isotropic Eliashberg theory in PBEsol run on Ra2CuCd (space group R3m, no. 160) finished: isotropic Eliashberg Tc = 0.0 K
isotropic Eliashberg theory in PBEsol run on LiCaCeIr3 (space group R3m) finished: isotropic Eliashberg Tc = 1.5 K
isotropic Eliashberg theory in PBEsol run on CaRh2Sn (space group Fm-3m, no. 225) finished: isotropic Eliashberg Tc = 0.0 K
isotropic Eliashberg theory in PBEsol run on TiSb2 (titanium diantimonide) (space group I4/mcm, no. 140) finished: isotropic Eliashberg Tc = 0.0 K
isotropic Eliashberg theory in PBEsol run on CuSb3 (space group R-3m, no. 166) finished: isotropic Eliashberg Tc = 3.8 K
isotropic Eliashberg theory in r²SCAN run on SnAs (space group I4mm) finished: isotropic Eliashberg Tc = 0.2 K [measured: SnAs (NaCl structure, Fm-3m): superconducting temperature 3.5 K]
isotropic Eliashberg theory in PBEsol run on trigonal barium silicide finished: isotropic Eliashberg Tc = 0.3 K [measured: superconducting temperature 6.8 K (EuGe2 type, high-pressure-synthesised form)]
isotropic Eliashberg theory in PBEsol run on Ac2Rh3Zn (space group R-3m) finished: isotropic Eliashberg Tc = 0.3 K
isotropic Eliashberg theory in r²SCAN run on CuZr2S4 (space group Fd-3m, no. 227) finished: isotropic Eliashberg Tc = 1.2 K
isotropic Eliashberg theory in PBEsol run on ScRhH (space group P4/mmm, no. 123) finished: isotropic Eliashberg Tc = 0.0 K
isotropic Eliashberg theory in PBEsol run on MgPtAl2 (space group Cmcm) finished: isotropic Eliashberg Tc = 0.0 K
isotropic Eliashberg theory in PBEsol run on LiCuAl2 (space group Fm-3m, no. 225) finished: isotropic Eliashberg Tc = 0.0 K